First-principles data

compound	symmetry	functional	theoretical band gap [eV]
V3S4Se2	P3m1	PBEsol+DMFT	0.00